Crystal	Space group	System	Method	Remark	Result
W6Mo	C2/m	-	DFT-PBEsol	-	unit-cell parameter a 18.09 Å; b 4.461 Å; c-axis lattice parameter 2.727 Å; mass density 18.19 g/cm^3; mean nearest-neighbour (NN) spacing 2.725 Å; angle between the a and c axes of the conventional cell 95.72 °
Sc3AlN4	R-3m	(11-20) surface, 4.6 Å film	DFT-PBEsol	-	work function φ 3.45 eV
ordered Ge0.125Si0.875	R3	-	GFN1-xTB (tight binding)	-	electronic density of states near the Fermi level (within about 0.4 eV) 0.232 states/eV per atom
ordered Sc0.5In0.5N(110) surface	P4/mmm	9.2 Å slab	DFT-PBE	-	work function φ 3.75 eV
CdZnV2O7	C2	-	DFT-PBE	-	me* 1.84 mₑ
VPtNi	Pmmm	-	DFT-PBEsol	-	heat of formation -0.45 eV/atom
InGa4P3As2	R3m	-	MACE-MPA-0+D3(BJ) (machine-learned potential)	without LO-TO splitting	highest Γ-point phonon frequency 365 cm-1
TiNbC2	R-3m	N incorporated on the C sublattice (NC), sublattice concentration 1/14	DFT-PBEsol	-	energy of substitution -1.69 eV
MgSnSSe(11-20) surface	R3m	3.9 Å slab	DFT-PBE	-	ionization energy 5.17 eV
MnBr2	-	Li substituting for Mn in a sheet, 25% Li	PBE+U	-	work function φ 6.61 eV
cubic CsO4Cl	F-43m	(001) surface, 4.0 Å film	DFT (LDA)	-	E_vac − E_CBM 1.56 eV
PtAgCuZn	Pmm2	-	optB88-vdW	-	electronic density of states near the Fermi level (within about 0.2 eV) 0.294 states/eV per atom; average band velocity magnitude at EF 8.691 10⁵ m/s